Compound, Space group, System, Theory, Result
YSi3, Cmcm, at 2 GPa, GGA-PBEsol, Debye temperature (elastic) 516.6 K
Pd-Pt-Ni compound Pd2PtNi5, Cmmm, -, BEEF-vdW, net magnetization 0.55 μ_B/atom